Task: estimate the DD-r2SCANH with spin-orbit coupling result for NbSe2I2 (space group C2/m, #12).
Answer: bandgap difference (lowest direct − fundamental, DD-r2SCANH) 0.10 eV